crystal; space group; case; lab value; method; theoretical band gap [eV]
Cs2HgS2; Pbam, no. 55; -; -; HSE06@PBE; 3.28
MgBi2SnO6; Cm, no. 8; constrained to the MnBi2SnO6 lattice; -; PBE; 2.44
rock-salt AgI; -; -; AgI (phase not stated): band gap = 2.8 eV (direct); HSE06@PBE; 1.76
CdZnS2; P-4m2; -; -; HSE06@PBE; 2.34
SnSi2GeO8; C2, no. 5; +1.2% uniaxial strain parallel to [010]; -; HSE06; 5.30
Sc2GaN3; Immm, no. 71; constrained to the Sc2InN3 lattice; -; rVV10; 0.87
Pb2TeSeO6; Pm, no. 6; -2% uniaxial strain parallel to [010]; -; PBE; 2.54
cristobalite-like BPO4; -; +1% uniaxial strain parallel to [100]; -; GW (G0W0@PBEsol); 10.57
Pb2ZrTiO6; P4mm, no. 99; -; -; GLLB-SC; 3.27
CoCrSi2; P2_1, no. 4; applied [001]–[010] shear of +4.5%; -; PBE; 0.00
ThNi2Si2; I4/mmm, no. 139; -; -; LDA; 0.00
corundum-type In2O3; R-3c; -; band gap = 3.0 eV (corundum type, approximate); PBEsol; 0.86
NiAg3; Cmmm, no. 65; -; -; PBE; 0.00
ordered Sc0.5Al0.5N; Cm, no. 8; -; -; AM05; 2.96
GeSi7; Amm2; -; -; PBE0; 1.80
Ga2AlPAs2; C2, no. 5; -; -; HSE06@PBE; 2.06